First-principles data

compound & symmetry & system & functional & mean surface energy γ [J m-2] & average of the principal surface stresses (mean of both faces, tension positive) [N/m] \\
\hline
Tm$_{2}$Au$_{2}$In (100) & P4/mbm & In termination above Au and, on the other side, Au termination above Tm & r2SCAN & 1.27 & 1.8 \\
ordered Hf$_{0.5}$Ti$_{0.5}$N (10$\bar{1}$1) & R$\bar{3}$m & Hf termination above N and, on the other side, N termination above Ti & r2SCAN & 2.46 & 0.5 \\
Mn$_{3}$O$_{2}$(BO$_{3}$) & Pbam & (001) surface plane, Mn$_{3}$O$_{6}$B$_{2}$ termination above Mn$_{3}$O$_{4}$ and, on the other side, Mn$_{3}$O$_{4}$ termination above Mn$_{3}$O$_{6}$B$_{2}$ & r²SCAN+U & 0.96 & 2.1 \\
Al2Ti7O15 & C2/m & (001) surface, ending in O over 2 O and, on the other side, ending in 2 O over Ti & r2SCAN & 1.09 & 0.9 \\
SrAg$_{2}$Ge$_{2}$ (001) & I4/mmm & Ge termination above Sr and, on the other side, 2 Ag termination above Ge & r2SCAN & 1.04 & -0.3 \\
Ti$_{5}$FeSb$_{2}$ (110) & I4/mcm & Ti$_{2}$Sb$_{2}$ termination above 2 Ti and, on the other side, 2 Ti termination above Sb & r2SCAN & 1.37 & 0.6 \\
C14 YMg2 & P63/mmc & (10-11) surface, ending in 2 Mg over Mg and, on the other side, ending in Y over YMg & r2SCAN & 1.03 & 0.3 \\
MgNi$_{6}$Si$_{6}$ (0001) & P6/mmm & MgSi$_{2}$ termination above 3 Ni and, on the other side, 3 Ni termination above Si & r2SCAN & 1.76 & 1.3 \\
Sr2MgZn4Sn3 & P-4m2 & (001) surface, ending in half a plane of Sr over Sn and, on the other side, ending in half a plane of Sr over Zn & r2SCAN & 0.93 & 0.4 \\
La$_{3}$NiIr$_{2}$Zn$_{3}$ (10$\bar{1}$0) & P$\bar{6}$2m & a half layer of Zn termination above Ir and, on the other side, a half layer of Zn termination above LaNiZn & r2SCAN & 1.03 & 0.6 \\
Nb$_{2}$RuB$_{2}$ (001) & P4/mnc & 4 Nb termination above Ru and, on the other side, Ru termination above 4 B & r2SCAN & 3.61 & 2.1 \\
Ag$_{2}$CuAsO$_{4}$ (112) & P1 & a half layer of O termination above O, O and O and, on the other side, a half layer of O termination above Ag$_{2}$As & r2SCAN & 0.54 & 0.8 \\